DFT results

With rev-vdW-DF2, we obtain for an ordered monolayer of the aminosilane C15H35NSi (O-H* + R-SiMe2(NMe2) → O-SiMe2R* + HNMe2, R = undecyl) on surface-hydroxylated alpha-Al2O3(0001) with bridged OH groups at an areal density of 15.3 nm⁻² (2.04 molecules per nm², 2 per cell) (remark: not checked against measurements) a reaction energy per molecule relative to the uncoated surface and gas-phase molecules (negative = favorable) of -0.98 eV and a grafting energy per unit area from the vapour onto the ungrafted surface (negative = favourable) of -2.0 eV/nm².
Calculations on the etch step (*O)2SiF2 + CH2F2(g) → (*O)SiF3 + *OCH2F (CH2F2 breaking the Si-O back bond) on (0001) face of alpha-quartz SiO2 bearing 9.7 geminal silanols per square nanometer (1.44 nm² cell) with HSE06-D3(BJ)//r2SCAN+rVV10 (remark: not checked against measurements) yield a reactant adsorption energy (negative if bound) of -0.32 eV, an energy change on forming the product from the separated reactants of 1.56 eV and a ΔEr for the best of the sites examined (separated reactants to product) of 0.67 eV.